Calculated properties

MgZn2Te3 (P63mc) by MACE-MPA-0 (machine-learned potential) (remark: without LO-TO splitting) -> highest zone-center phonon 259 cm⁻¹
IrCo3Si4 (R3), +2% uniaxial strain along [0001] by GFN1-xTB (tight binding) -> lowest optical phonon at the zone centre (negative if imaginary) 114.9 cm⁻¹